Fe₉ZrLa₂ in No. 166; r2SCAN meta-GGA; volume 15.9 Å³ per atom